Calculated properties

Calculations on the reaction Al(CH3CH(CH2)CH3)2(acac)* → Al(CH3CH(CH2)CH3)2* + acac* on Al/Cu-terminated θ-CuAl2(101) (acac: acetylacetonate) with rev-vdW-DF2 yield a length of the breaking Al-O bond in the transition state of 2.48 angstrom, an absolute value of the transition-state imaginary frequency, frozen slab of 79 1/cm and a net charge on the adsorbate at the saddle point (Bader partitioning) of -0.54 e.

With binary-encounter-Bethe (BEB) theory on G0W0 levels//ωB97X-D3(BJ), we obtain for gaseous Te(NMe2) (name: (dimethylamido)tellurium) (remark: not checked against measurements) a total electron-impact ionization cross section at 50 eV of 14.1 Å², a total electron-impact ionization cross section at 70 eV of 14.3 Å², a total electron-impact ionization cross section at 100 eV of 13.4 Å², a total electron-impact ionization cross section at 200 eV of 10.2 Å², a total electron-impact ionization cross section at 500 eV of 5.77 Å² and a total electron-impact ionization cross section at 1000 eV of 3.45 Å².

Calculations on a recoiling N atom in Si2N2O (sinoite structure, axes c < b < a, bonded to 3 Si, 200-atom cell at 0 K, kicked along [-0.17 1 -0.64], 54° from pointing at a bonded neighbour, on a line that passes 1.4 Å from the Si atom 1.0 Å ahead, one trajectory after a recoil of 17.2 eV) with r2SCAN molecular dynamics (remark: an atom ends near the limit at which its site counts as vacant) yield a number of nitrogen vacancies remaining of 1, a number of oxygen vacancies remaining of 0.00 and a number of silicon vacancies remaining of 0.00.

With PBE0-D3(BJ) on r2SCAN+rVV10 geometries, we obtain for the reaction Si-O + HBr → Si-Br + H-O of one molecule with one Si-O bond in amorphous SiO2 structure of typical density obtained via bond-switching moves (one bond chosen for product stability, 1.63 Å long, coordination 4 O at the attacked Si and 2 Si at the leaving O, angle at that O 133°) (remark: the glass is a bond-switching model) a calculated electronic gap of the cell at k = 0 before the gas molecule enters of 8.31 eV, a calculated Γ-point electronic gap of the cell in the initial state (molecule in place, not yet reacted) of 7.08 eV, a calculated HOMO–LUMO gap of the transition-state cell at Γ of 6.25 eV and a calculated product-state energy gap of the cell at the Gamma point of 7.40 eV.

With PBEsol ΔSCF on r2SCAN+rVV10 geometries, we obtain for a surface Ti atom (bonded to 6 O; 1.5 Å below the adsorbate-free surface's top heavy atom) beside intact adsorbed Si(nPr)Cl3 on hydroxylated (001) face of anatase-phase TiO2 bearing 4.7 terminal OH groups per square nanometer (coverage 0.78 × 10¹⁴ cm⁻²) (remark: its lab check passed, but had no case like this; the real surface's full reconstruction is left out; its calibration, in a metal, may not carry over; less sure, as electrons probably drifted into a level that the hole pulls down; less sure for a transition metal in a compound) a BE(Ti 2p3/2) relative to E_vac of the surface prior to adsorption (single-line experimental calibration) of 462.87 eV.

With r2SCAN meta-GGA, we obtain for AsIn [F-43m, no. 216] (constant hydrostatic P = −2 GPa, (111)[11-2] shear, other σij relaxed, stress and strain referenced to the state under P alone) a shear stress (true) at 42% applied shear strain of 4.20 GPa, a shear stress (true) at 45.5% applied shear strain of 4.15 GPa and a shear stress (true) at 49% applied shear strain of 4.03 GPa.

With RPBE ΔSCF on r2SCAN+rVV10 geometries, we obtain for a C atom (in C4H12NSi; bonded to 3 H and Si) of reacted SiMe3(NMe2) (split into C4H12NSi (on Ta), CH2 (on Ta) and H (on Ta)) on bare θ-TaN(0001), ending in Ta (coverage 1.12 per nm²) (remark: not checked against measurements; the surface is metastable, as it has a lower form; other products may be lower) a core-level C 1s binding-energy shift (relative to C bonded to 3 H and Si in gaseous SiMe3(NMe2), after adding the adsorbate-free surface's work function) of -0.67 eV.

Calculations on the CO2* → CO* + O* step on an Mo(321) surface pre-dosed with 9.0 CO per nm² (cell cross-section 1.11 nm^2) with harmonic transition-state theory on rev-vdW-DF2 (remark: this method missed its lab check on clean surfaces' barriers; the layer has a lower arrangement that the search missed; the barrier may be far too high, as the path may not begin at the reactant's lowest pose; the layer rearranges into a higher form than its reference, and a lower one may exist; the search may have missed a lower arrangement of the layer; any barrier to entering the layer is left out) yield a decadic logarithm of the reactive sticking coefficient at 300 °C in the absence of blocking by the layer of -0.1.

With PBEsol ΔSCF on r2SCAN+rVV10 geometries, we obtain for a Si atom (in C4H12NSi; bonded to 2 H and N, and to Si of the surface) of reacted SiH2(NEt2)2 (split into C4H12NSi (on Si) and C4H10N (on Si)) on clean (100) surface of silicon with p(2×2) ordering of buckled dimers (coverage 0.42 × 10¹⁴ cm⁻²) (remark: not checked against measurements; other products may be lower) a ΔEB(Si 2p3/2) referenced to Si bonded to 2 H and 2 N in gas-phase SiH2(NEt2)2 of -0.01 eV.

Calculations on an extra Rh atom in amorphous Hf2Si2O5N2 (charge -1, mean over cells' lowest sites) with r2SCAN meta-GGA (remark: a learned potential made the glass) yield a Bader charge on the Rh atom of -0.39 e and a total spin magnetic moment of 0.0 μB.

With HSE06 on r2SCAN+rVV10 geometries, we obtain for 1L-Al2O3 (α-In2Se3 type) (relaxed from a polar starting structure with the fourfold-coordinated metal at the bottom and the sixfold-coordinated one on top) (remark: not checked against measurements; another form is lower than the polar one) a valence band maximum at the K point with respect to the top-surface vacuum level of -9.949 eV.

Calculations on a Pd interstitial (Pd_i) in AsIn4P3 [P-43m, no. 215] (ordered alloy) with DD-RSH-CAM yield a minimum Pd–P interatomic distance in charge state 0 of 2.51 angstrom.